[PBE] U2As3 (uranium arsenide) (space group P4/nmm, #129): E_form = -0.66 eV/atom
[r2SCAN+U] NiBO3 (space group R-3): E_form = -1.77 eV/atom